Simulation summary

tetragonal β-bismuth sesquioxide, (001) face, 5.5 Å film by optB88-vdW -> conduction band minimum below the vacuum level 4.3 eV
CdSSeSn [R3m, no. 160], isolated sheet, 1 layer by LDA (remark: doubtful) -> conduction band minimum below the vacuum level 4.8 eV
CaPbTe2, film, in (11-20) orientation,, about 9 Å thick ({110} on the underlying cubic axes), with Se for the outermost Te by LDA -> conduction band minimum below the vacuum level 3.2 eV
diamond (carbon), (111) face, 8.2 Å film, hydrogen-capped by r2SCAN -> conduction band minimum below the vacuum level 0.5 eV